Calculated properties

[LDA] monoclinic Ca2N2F (No. 15) (remark: doubtful: it includes the strain energy of another functional's geometry): formation energy from the elements = -1.96 eV/atom
[r2SCAN+rVV10] CuZnSb (Cmcm): cell volume per atom = 19.0 Å^3/atom
[BLYP] Ta2CrIr (P4/mmm): cell volume per atom = 16.1 Å^3/atom
[AM05] TaRuPtCu (Pmmm): formation energy from the elements = -0.37 eV/atom
[DSH+SOC] Ga3Al3TeSe2S3 (P31m), +2% biaxial strain in the (0001) plane, other dimensions held: theoretical lowest direct band-gap energy E_dir = 2.427 eV
[LDA] trigonal Pb2GeSn (No. 156), (0001) in-plane biaxial strain of -2.4%: lowest zone-center optical phonon frequency (negative if imaginary) = 21.96 cm^-1
[HSE06] orthorhombic Li3Ti3Ir3SnSi2 (No. 44): maximum first-shell Si–neighbour separation r_max = 2.602 Å
[SOGGA11] tetragonal Ba3PtO4 (No. 139) (remark: doubtful): conduction-band effective mass = 0.81 m0
[HSE06] tetragonal MnRh2Al3 (No. 123), (110) in-plane biaxial strain of +2%: average DOS within approximately ±0.2 eV of the Fermi level = 0.268 states/eV per atom, degree of spin polarisation around EF = -43.66 %, largest local spin magnetic moment μ_spin = 3.777 Bohr magnetons, strain-induced change in total energy = 8.471 meV atom⁻¹, average in-plane stress (tensile positive) = 4.444 GPa
[GFN1-xTB (tight binding)] orthorhombic CGe2Si2 (No. 44): lowest zone-center optical phonon frequency (negative if imaginary) = 65.12 cm^-1
[PET-OMAD-S (machine-learned potential)] Cd2MgSeTe2 (C2) (remark: without LO-TO splitting): highest Γ-point phonon frequency = 275 cm^-1
[r2SCAN] SrCo2Ge2 (I4/mmm): formation energy from the elements = -0.36 eV/atom
[MACE-MPA-0 (machine-learned potential)] orthorhombic Ti2MoGe2Si4 (No. 21): lowest zone-center optical phonon frequency (negative if imaginary) = 150.8 cm^-1
[PET-OMat-S (machine-learned potential)] tetragonal NiCu4 (No. 87): cell volume per atom = 11.5 Å^3/atom
[AM05] trigonal CrMoSi4C6 (No. 156): net magnetization = 0.16 μ_B/atom
[HSE03+SOC] orthorhombic PdNiGeSi (No. 31) (remark: doubtful): average DOS within approximately ±0.2 eV of the Fermi level = 0.255 states/eV per atom